{"compound": "trigonal GeTi3O8", "space_group": "P312", "system": "uniaxial strain ∥ [0001]: -4.5%, transverse dimensions constant", "method": "GFN1-xTB (tight binding)", "remark": "without LO-TO splitting", "ω_max(Γ) [1/cm]": 961}
{"compound": "cubic AlIn3P4", "space_group": "P-43m", "method": "PET-OMat-S (machine-learned potential)", "volume [Å3/atom]": 24.9}